- bare Ru(0001) versus amorphous SiO2 with 4.1 OH per nm², initial uptake of (1-ethyl-1,4-cyclohexadiene)(ethylbenzene)ruthenium with no inhibitor, precursor at 10 Pa: transition-state theory on optB88-vdW//r²SCAN+rVV10 (no better than guessing on published processes) (remark: r2SCAN+rVV10 missed its lab check on sticking probabilities; first steps on ideal surfaces, not a film's selectivity; one patch of a glass that a learned potential made; the reference surface relaxed to a lower form; the slab has a lower form; this approach missed its lab check on selectivity; uptake on Ru(0001) may be too high; uptake on SiO2 is rough) log10 uptake rate on Ru(0001) minus log10 uptake rate on SiO2 at 150 °C 0.9